Simulation summary

1. InAlPAs (Cc): r2SCAN50 calculated smallest direct gap 4.189 eV
2. Hg5S2Se3 (R3m): PBEsol atomic volume 27.4 Å3/atom
3. TlInK2I6 (R3): PET-OMat-S (machine-learned potential) C44 5.20 GPa, polycrystalline Poisson's ratio ν (Hill average) 0.334, speed of sound (longitudinal, polycrystalline) 1.988 km s⁻¹, aggregate shear-wave velocity VS 0.994 km s⁻¹, Debye temperature ΘD from the average sound velocity 91.72 K
4. GaIn2Sb3 (I-4m2): PBEsol ΔEf -0.08 eV atom⁻¹